Calculated properties

crystal  symmetry  system  method  remark  result  measured
AuSb3  P4/mmm  on the lattice of AuBi3  DFT (PBEsol)  doubtful  density of states N(E) averaged over approximately E<sub>F</sub> ± 0.2 eV 0.524 states/eV per atom; mean carrier speed at the Fermi energy 9.627 10⁵ m/s  -
rutile VO<sub>2</sub>  -  +2% uniaxial strain along [001], other dimensions held  DFT (LDA)  -  density of states N(E) averaged over approximately E<sub>F</sub> ± 0.2 eV 0.590 states/eV per atom; spin polarisation of the electronic states near the Fermi level 62.11 %; maximum local spin moment 0.874 Bohr magnetons; ΔE vs. the undeformed cell 3.780 meV/atom; uniaxial stress (tension positive) 7.546 GPa  -
W<sub>2</sub>MoC<sub>3</sub>  P-6m2, No. 187  +2% uniaxial strain along [11-20], other dimensions held  DFT (PBE)  -  density of states N(E) averaged over approximately E<sub>F</sub> ± 0.2 eV 0.184 states/eV per atom; ΔE vs. the undeformed cell 7.892 meV/atom; uniaxial stress (tension positive) 12.61 GPa  -
CrAsO<sub>4</sub>  I-4, No. 82  on the lattice of AlAsO4  DFT (PBE)  -  density of states N(E) averaged over approximately E<sub>F</sub> ± 0.2 eV 0.725 states/eV per atom; spin polarisation of the electronic states near the Fermi level 100 %; maximum local spin moment 2.227 Bohr magnetons  -
γ-MoC  -  -0.5% uniaxial strain along [0001]  DFT (r2SCAN)  -  density of states N(E) averaged over approximately E<sub>F</sub> ± 0.2 eV 0.199 states/eV per atom; mean carrier speed at the Fermi energy 5.834 10⁵ m/s; ΔE vs. the undeformed cell 0.739 meV/atom; uniaxial stress (tension positive) -4.131 GPa  -
C15 YIr<sub>2</sub>  Fd-3m, No. 227  -1.5% biaxial strain in the (001) plane  DFT (PBE)  -  density of states N(E) averaged over approximately E<sub>F</sub> ± 0.2 eV 0.598 states/eV per atom  -
ordered In<sub>0.5</sub>Al<sub>0.5</sub>Bi  P3m1, No. 156  -  rSCAN  doubtful  density of states N(E) averaged over approximately E<sub>F</sub> ± 0.2 eV 0.020 states/eV per atom  -
AuAgIn2Sn6  C2  -  DFT (r2SCAN)  -  density of states N(E) averaged over approximately E<sub>F</sub> ± 0.2 eV 0.372 states/eV per atom  -
NiCuSn<sub>2</sub>  P-3m1, No. 164  on the lattice of AuCuSn2  DFT (PBE)  -  density of states N(E) averaged over approximately E<sub>F</sub> ± 0.2 eV 0.524 states/eV per atom; mean carrier speed at the Fermi energy 7.047 10⁵ m/s  -
LaRu2Cd2B  P4/mmm  +1.5% biaxial strain in the (001) plane  optB88-vdW  -  density of states N(E) averaged over approximately E<sub>F</sub> ± 0.2 eV 0.675 states/eV per atom; ΔE vs. the undeformed cell 5.272 meV/atom; average in-plane normal stress (+ tensile, − compressive) 3.066 GPa  -
CrNbCSi  R3m  -  vdW-DF-cx  -  density of states N(E) averaged over approximately E<sub>F</sub> ± 0.2 eV 0.908 states/eV per atom; mean carrier speed at the Fermi energy 2.647 10⁵ m/s; spin polarisation of the electronic states near the Fermi level -11.66 %; maximum local spin moment 0.364 Bohr magnetons  -
MoN  P6<sub>3</sub>/mmc, No. 194  +0.8% biaxial strain in the (0001) plane  DFT (PBE)  -  density of states N(E) averaged over approximately E<sub>F</sub> ± 0.2 eV 0.404 states/eV per atom; ΔE vs. the undeformed cell 2.534 meV/atom; average in-plane normal stress (+ tensile, − compressive) 5.312 GPa  -
MoGeSi  Cmcm, No. 63  -1% biaxial strain in the (010) plane  DFT (LDA)  -  density of states N(E) averaged over approximately E<sub>F</sub> ± 0.2 eV 0.161 states/eV per atom  -
HfTaAlC  P-3m1  -  DFT (PBE)  -  density of states N(E) averaged over approximately E<sub>F</sub> ± 0.2 eV 0.308 states/eV per atom  -
Hf3Zr2N5  R-3m  -0.5% biaxial strain in the (0001) plane  WC  -  density of states N(E) averaged over approximately E<sub>F</sub> ± 0.2 eV 0.332 states/eV per atom  -
CsCl-type TiRh  -  -  DFT (r2SCAN)  -  density of states N(E) averaged over approximately E<sub>F</sub> ± 0.2 eV 1.349 states/eV per atom; mean carrier speed at the Fermi energy 3.594 10⁵ m/s  -
Hf3TiAl2C2  P3m1  -  vdW-DF-C09  -  density of states N(E) averaged over approximately E<sub>F</sub> ± 0.2 eV 0.322 states/eV per atom  -
karelianite (V<sub>2</sub>O<sub>3</sub>)  -  -  optB88-vdW  not the ground state  density of states N(E) averaged over approximately E<sub>F</sub> ± 0.2 eV 0.874 states/eV per atom; maximum local spin moment 1.191 Bohr magnetons  ordered moment = 1.2 μB (for V)
MgSc<sub>2</sub>V<sub>2</sub>Cd  Cmmm, No. 65  +2.4% biaxial strain in the (001) plane  LAK  doubtful  density of states N(E) averaged over approximately E<sub>F</sub> ± 0.2 eV 0.447 states/eV per atom  -
L10 PtNi  -  at 16 GPa  DFT (r2SCAN)  -  density of states N(E) averaged over approximately E<sub>F</sub> ± 0.2 eV 1.613 states/eV per atom  -
rocksalt CdTe  -  -  LDA (VWN)  -  density of states N(E) averaged over approximately E<sub>F</sub> ± 0.2 eV 0.473 states/eV per atom; mean carrier speed at the Fermi energy 5.615 10⁵ m/s  -
Ti<sub>2</sub>NbTa<sub>2</sub>C<sub>5</sub>  R3m, No. 160  -0.75% uniaxial strain along [0001]  DFT (r2SCAN)  -  density of states N(E) averaged over approximately E<sub>F</sub> ± 0.2 eV 0.308 states/eV per atom; ΔE vs. the undeformed cell 0.976 meV/atom; uniaxial stress (tension positive) -3.674 GPa  -
ordered InP<sub>0.5</sub>Sb<sub>0.5</sub>  R3m, No. 160  +1.5% uniaxial strain along [0001], other dimensions held  DFT (r2SCAN)  -  density of states N(E) averaged over approximately E<sub>F</sub> ± 0.2 eV 0.028 states/eV per atom  -
Mn3FeSi4  R3  +2% uniaxial strain along [0001], other dimensions held  DFT (PBE)  -  density of states N(E) averaged over approximately E<sub>F</sub> ± 0.2 eV 0.734 states/eV per atom; spin polarisation of the electronic states near the Fermi level -53.15 %; maximum local spin moment 0.908 Bohr magnetons; uniaxial stress (tension positive) 7.420 GPa  -
ordered Zr<sub>0.5</sub>Ti<sub>0.5</sub>Si  P2<sub>1</sub>/m, No. 11  -  DFT (r2SCAN)  -  density of states N(E) averaged over approximately E<sub>F</sub> ± 0.2 eV 0.263 states/eV per atom  -
LiLaPbP<sub>2</sub>  Pmmm, No. 47  -  revTPSS  -  density of states N(E) averaged over approximately E<sub>F</sub> ± 0.2 eV 0.281 states/eV per atom  -
L21 YbAu<sub>2</sub>In  -  -  r2SCAN+rVV10  -  density of states N(E) averaged over approximately E<sub>F</sub> ± 0.2 eV 0.361 states/eV per atom; mean carrier speed at the Fermi energy 10.34 10⁵ m/s  -
Nb3RuCN2  I4mm  at 2 GPa  LAK  -  density of states N(E) averaged over approximately E<sub>F</sub> ± 0.2 eV 0.516 states/eV per atom  -
InGa<sub>2</sub>N<sub>2</sub>As  P3m1, No. 156  -  PBE+D3(BJ)  -  density of states N(E) averaged over approximately E<sub>F</sub> ± 0.2 eV 0.116 states/eV per atom  -
Ag<sub>2</sub>NiGe  P3m1, No. 156  at 5 GPa  DFT (PBE)  doubtful: the k-mesh, or the interpolation on it, may be too coarse  density of states N(E) averaged over approximately E<sub>F</sub> ± 0.2 eV 0.342 states/eV per atom; mean carrier speed at the Fermi energy 5.928 10⁵ m/s  -
TiAgAl<sub>2</sub>  P4/mmm, No. 123  at 6 GPa  revPBE  -  density of states N(E) averaged over approximately E<sub>F</sub> ± 0.2 eV 0.475 states/eV per atom; mean carrier speed at the Fermi energy 4.611 10⁵ m/s  -
PtPdCo2Ge4  Pm  -  DFT (r2SCAN)  -  density of states N(E) averaged over approximately E<sub>F</sub> ± 0.2 eV 0.266 states/eV per atom  -